Calculated properties

| crystal | case | theory | remark | result |
|---|---|---|---|---|
| low-cristobalite SiO₂ (101) facet terminated by single silanols at 4.9/nm² | S atom (in C12H15HfS; bonded to H and Hf; accepting 2 H bonds from O) of the adsorbed product of the step O-Hf(MeCp)2(OMe)* + H2S → O-Hf(MeCp)2(SH)* + MeOH (earlier: Hf(MeCp)2Me(OMe) binds at O-H and loses Me as CH4), at a coverage of 0.61/nm² | PBEsol ΔSCF on r2SCAN+rVV10 geometries | not checked against measurements; the product may have lower forms | S 2p3/2 CLS relative to S coordinated to 2 H in an isolated H₂S molecule -2.26 eV |
| (2×2)-O/Ru(0001) (0.25 ML, hcp hollow) | S atom (bonded to H and C, and to Ru of the surface; donating an H bond to O) of intact adsorbed BuSH, at a coverage of 0.99/nm² | RPBE ΔSCF on r2SCAN+rVV10 geometries | not checked against measurements | core-level S 2p3/2 binding-energy shift (relative to S bonded to H and C in gaseous BuSH, after adding the adsorbate-free surface's work function) -0.66 eV |